DFT results

Formula; Space group; Theory; Energy of formation [eV/atom]
Cr3VO6; R-3; r2SCAN+U; -2.41
BaMoF4; I4/mcm; r2SCAN+U; -3.23